{"formula": "rutile TiO₂", "sg": "P4₂/mnm, No. 136", "case": "(100) surface, 11.5 Å film", "xc": "GGA-PBE", "remark": "doubtful: it includes the strain energy of another functional's geometry", "γ_surf [J/m^2]": 0.62, "experiment": "TiO2 (rutile, P42/mnm): mean surface energy 2.2 J/m² (calorimetry)"}